Computed values

At the r²SCAN+D3(BJ)-ATM level, the (11-20) surface plane of KLuO2 (#194) (t_film = 6.7 Å) shows a surface energy of 1.3 J/m2. According to r²SCAN+D3(BJ)-ATM, a 2D sheet of Hf4SSe6Te (#8) (1 layer thick) has a calculated band gap of 0.6 eV. At the HSE06 level, the neutral Nb vacancy (V(Nb)) (site 2 of 2) in Ti4Nb3Pd (#47) (32-atom supercell) shows a density of states within about 0.4 eV of the Fermi level of 0.986 states/eV per atom. According to BEEF-vdW, the (110) surface of Ta5Mo4Ni (P4/mmm) (4.5 Å film) (remark: doubtful: it includes the strain energy of another functional's geometry) has a surface energy of 2.7 J/m2.